Simulation summary

Crystal & Space group & Theory & Calculated band gap Eg [eV] \\
\hline
Co3Zr7 & P6_3mc, No. 186 & BEEF-vdW & 0.00 \\